DFT results

Crystal & Symmetry & Case & Functional & Remark & ⁵⁵Mn isotropic hyperfine coupling constant [MHz] & ⁵⁵Mn dipolar HFC constant (A∥ − A$_{iso}$)/2 [MHz] \\
\hline
tetragonal SrTiO3 & I4/mcm & Mn on Ti's site, charge 0, spin 3/2, about C1 symmetry, nucleus: Mn with 6 O at 1.86 to 1.96 Å, part of the defect and with the most spin & HSE06 & transition-metal guests' couplings missed their lab check; some of the distortion may be the host's own; its structure isn't quite that of the measured centre; the orbital term is left out, and may be large & -127 & 0.88 \\